Calculated properties

Within PBE+D4, the Si_{Al} defect in AgAl (P-6m2, hexagonal) (doped with 12.5% silicon and biaxially strained by -0.8% in the (0001) plane) is found to have a density of states within about 0.4 eV of the Fermi energy of 0.284 states/eV per atom.
Within PBE+D2, the Mo_{Nb} defect in TiNbCo4 (F-43m, cubic) (1 of 4 replaced) is found to have a density of states within about 0.4 eV of the Fermi energy of 1.541 states/eV per atom, a spin polarization near the Fermi level of -11.69 % and a max. atomic spin moment m_s of 0.498 μB.
Within PW91, MnFe2O4 (manganese ferrite) (Fd-3m, cubic) is found to have a density of states within about 0.4 eV of the Fermi energy of 0.702 states/eV per atom, a spin polarization near the Fermi level of -68.25 % and a max. atomic spin moment m_s of 3.816 μB. In the lab, MnFe2O4 (Fd-3m) shows an ordered moment of 4.6 μB (spinel, for Mn, 4.2 K, tetrahedral A-site average, about 81% Mn, rest Fe, neutron diffraction).
The Al_{Hf}^× defect in HfAl3 (hafnium trialuminide) (C2/m, monoclinic) (32-atom simulation cell) was studied in PBE, where its density of states within about 0.4 eV of the Fermi energy equals 0.306 states/eV per atom.
The Li_{i}^× defect in Ga4C (R-3m, rhombohedral) (30-atom simulation cell) was studied in PBE, where its density of states within about 0.4 eV of the Fermi energy equals 0.241 states/eV per atom.
Zr6AlSiC4 (P-6m2, hexagonal) was studied in PBEsol, where its density of states within about 0.4 eV of the Fermi energy equals 0.296 states/eV per atom.
Hf3SSe4Te (P3m1, trigonal) was studied in LDA, where its density of states within about 0.4 eV of the Fermi energy equals 0.163 states/eV per atom.
The Ta_{Zr} defect in Zr2CN (R-3m, rhombohedral) (1 of 14 replaced) was studied in PBE, where its density of states within about 0.4 eV of the Fermi energy equals 0.253 states/eV per atom.
WVS4 (P-6m2, hexagonal) was studied in PBE+D3(BJ), where its density of states within about 0.4 eV of the Fermi energy equals 0.294 states/eV per atom, its spin polarization near the Fermi level equals -19.38 % and its max. atomic spin moment m_s equals 0.695 μB.
Within PBEsol, the Cd_{Ga} defect in A15 Nb3Ga (1 of 8 replaced) is found to have a density of states within about 0.4 eV of the Fermi energy of 1.232 states/eV per atom.
Within optB88-vdW, Fe substituting for Pd in Pd (Fm-3m) (1 in 27) (remark: doubtful) is found to have a density of states within about 0.4 eV of the Fermi energy of 1.669 states/eV per atom.
MnFe3Ni12 (P4/mmm, tetragonal) was studied in optB88-vdW, where its density of states within about 0.4 eV of the Fermi energy equals 0.899 states/eV per atom, its spin polarization near the Fermi level equals -39.74 % and its max. atomic spin moment m_s equals 3.225 μB.
Within PBEsol, Co2Si-type dinickel germanide is found to have a density of states within about 0.4 eV of the Fermi energy of 0.469 states/eV per atom.
Within r²SCAN+rVV10, the Bi_{Te} defect (site 2 of 4) in Sb2Te3 (antimony telluride) (Immm, orthorhombic) (doped with 16.7% bismuth) is found to have a density of states within about 0.4 eV of the Fermi energy of 0.493 states/eV per atom.
Mn9Ag2IrN3 (P-3m1) was studied in r2SCAN, where its density of states within about 0.4 eV of the Fermi energy equals 0.407 states/eV per atom, its spin polarization near the Fermi level equals -27.52 % and its max. atomic spin moment m_s equals 3.602 μB.
tetragonal tungsten disilicide (I4/mmm, tetragonal) (+2% biaxial strain in the (001) plane) was studied in PBEsol, where its density of states within about 0.4 eV of the Fermi energy equals 0.127 states/eV per atom.
Within PBEsol, the Va_{F}^× defect in Cu2NF (P-4m2, tetragonal) (32-atom simulation cell) is found to have a density of states within about 0.4 eV of the Fermi energy of 0.371 states/eV per atom.
BaTaO3 (R-3m) (under -2% of biaxial strain in the (111) plane) was studied in r2SCAN, where its density of states within about 0.4 eV of the Fermi energy equals 0.225 states/eV per atom.
Within PBE+D3(BJ), the Sn_{Pt} defect in HfPtSe4 (P-3m1, trigonal) (1 of 4 replaced) (remark: doubtful: the average over energy may be far from the value at the Fermi level itself, and can even change the other way) is found to have a density of states within about 0.4 eV of the Fermi energy of 0.123 states/eV per atom.
WVS2Se2 (P3m1, trigonal) was studied in PBE, where its density of states within about 0.4 eV of the Fermi energy equals 0.269 states/eV per atom, its spin polarization near the Fermi level equals -24.36 % and its max. atomic spin moment m_s equals 1.011 μB.
Within PBE, CaCuO2 (P4/mmm, tetragonal) is found to have a density of states within about 0.4 eV of the Fermi energy of 0.186 states/eV per atom.
Within LAK, W2Pt4NiSi5 (Pm, monoclinic) is found to have a density of states within about 0.4 eV of the Fermi energy of 0.397 states/eV per atom.
Within LAK, Sn3Ge5 (P-43m) is found to have a density of states within about 0.4 eV of the Fermi energy of 0.029 states/eV per atom.
Within PBEsol, vaesite (nickel disulfide) is found to have a density of states within about 0.4 eV of the Fermi energy of 0.709 states/eV per atom.